First-principles data

Formula, Symmetry, Case, Theory, Remark, Result
monoclinic Ge2Mg2PSb3, "C2, monoclinic", -, GGA-PBEsol, -, average electron effective mass 0.07 m_0
tetragonal Ir2Nb3Ru7, "P-4m2, tetragonal", -, MS-B86bl, -, DOS within ~0.4 eV of EF 0.954 states/eV per atom
bixbyite In2O3, Ia-3, "Be substituting for In (site 2 of 2), 1 in 16", r2SCAN+D3(BJ)-ATM, doubtful: it includes the strain energy of another functional's geometry, substitution energy E_sub 1.84 eV
tetragonal N3YZr2, "I4/mmm, tetragonal", -, r²SCAN, -, ΔHf -1.93 eV/atom